| Compound | Space group | Case | Theory | Remark | Substitutional energy [eV] |
|---|---|---|---|---|---|
| ordered YTe$_{0.5}$S$_{0.5}$ | R3m | P on the Te site, 1 in 13 | r²SCAN | - | 0.06 |
| AlCu$_2$Ti | Fm$\bar{3}$m | Co on the Al site, 1 in 8 | GGA-PBEsol | - | 1.21 |
| SnS2 | R-3m | Sc substituting for Sn (site 2 of 2), 1 in 12 | HSE06+D3(BJ) | doubtful: it includes the strain energy of another functional's geometry | -2.21 |
| SnInBaH | P3m1 | Pb on the In site, 1 in 9 | WC | doubtful: it includes the strain energy of another functional's geometry | 0.95 |
| Mo$_3$VGe$_5$Si$_3$ | Pm | Sn on the Ge site (site 1 of 5), 1 in 10 | r2SCAN+SOC | doubtful: it includes the strain energy of another functional's geometry | 0.73 |
| YAcCs$_2$S$_4$ | P2/m | As on the S site (next to 2 Ac and 1 Y), 1 in 16 | SevenNet-l3i5+D3(BJ) (machine-learned potential) | - | 3.22 |
| Ag$_3$Co$_5$ | P1 | Cd on the Ag site (next to 6 Ag and 6 Co), 1 in 12 | GGA-PBEsol | - | -0.20 |
| Mo$_2$Nb$_2$S$_3$Se$_5$ | P3m1 | Ta on the Nb site (site 2 of 2), 1 in 6 | HSE | doubtful: it includes the strain energy of another functional's geometry | 0.01 |
| kesterite SnZnCu$_2$S$_4$ | - | Ca on the Zn site, 1 in 4 | r²SCAN | - | -1.82 |
| Ag5In | R32 | Cd substituting for In, 1 in 4 | GGA-PBEsol | - | 0.04 |
| NbSn5 | Pmma | Ta substituting for Nb, 1 in 4 | r2SCAN+SOC | doubtful: it includes the strain energy of another functional's geometry | 0.53 |
| rhombohedral BaTiO3 | R3m | Mg substituting for Ti, 1 in 7 | LAK | doubtful: it includes the strain energy of another functional's geometry | 5.79 |
| In$_2$La$_3$Ba | Pmc2$_1$ | Pb on the In site (10-fold site), 1 in 8 | GGA-PBEsol | - | -0.37 |
| In3O4 | I41/amd | Zn substituting for In (4-fold site), 1 in 12 | BEEF-vdW | doubtful: it includes the strain energy of another functional's geometry | -0.68 |
| AlZrSr$_2$O$_6$ | Fm$\bar{3}$m | Hf on the Zr site, 1 in 4 | WC | doubtful: it includes the strain energy of another functional's geometry | -0.44 |
| SnLi$_2$GeS$_4$ | Cm | Bi on the Sn site, 1 in 4 | GGA-PBEsol | - | 1.11 |
| AlCo$_2$Si$_2$ | P$\bar{3}$m1 | Sb on the Al site, 1 in 6 | BLYP | doubtful: it includes the strain energy of another functional's geometry | 3.12 |
| MnCu$_3$LiSe$_4$ | P$\bar{4}$3m | Bi on the Mn site, 1 in 4 | GGA-PBEsol | - | 2.32 |
| wolframite-type NiMoO4 | P2/c | Be substituting for Ni, 1 in 4 | r²SCAN | not the ground state | -2.82 |
| 4H-ZnS | - | Cr on the Zn site (site 1 of 2), 1 in 16 | GGA-PBEsol | - | 1.67 |
| Al2O3 | Pbcn | Zn substituting for Al, 1 in 16 | GGA-PBEsol | doubtful: the cell isn't fully relaxed | 5.86 |
| KCsSb$_3$ | Fmmm | Sr on the K site, 1 in 6 | OFR2 | doubtful: it includes the strain energy of another functional's geometry | -0.94 |
| Zn$_5$Cd$_2$Te$_7$ | P1 | Cu on the Zn site (site 2 of 5), 1 in 10 | DFT-LDA | doubtful: it includes the strain energy of another functional's geometry | 1.07 |
| YCaS$_2$ | R$\bar{3}$m | Ta on the Ca site, 1 in 7 | r²SCAN | - | 4.62 |